When W on the In site paired with an In vacancy in IGZO in P2/m, #10 (Ga and Zn ordered in rows, charge +1, spin 1/2, on the In site with 6 O at a mean 2.19 Å and the In site with 6 O at a mean 2.19 Å, about C1 symmetry, nucleus: In with 6 O at 2.12 to 2.25 Å, 2.22 Å from the atom with the most spin) is calculated with PBEsol on HSE06 geometries (remark: the isotropic part lacks core polarization), the isotropic part of the ¹¹⁵In hyperfine interaction is -87.6 MHz and the b(¹¹⁵In) (A∥ = a + 2b) is -1.82 MHz.

We ran DD-PBE0 on HSE06 geometries on Sc on In's site in bixbyite In2O3 in Ia-3 (charge +1, spin 1/2, on the In site with 6 O at a mean 2.19 Å, about C1 symmetry, nucleus: In with 6 O at 2.13 to 2.30 Å, 4.87 Å from the atom with the most spin) (remark: the isotropic part lacks core polarization) and found that its isotropic part of the ¹¹⁵In hyperfine interaction is -53.1 MHz and its b(¹¹⁵In) (A∥ = a + 2b) is 1.19 MHz.